r2SCAN+rVV10 gives ScPt3(100) [Pm-3m]/KLaS2(10-14) [R-3m] a shortest interfacial contact distance of 2.42 Å and an interface dipole barrier of 1.97 eV.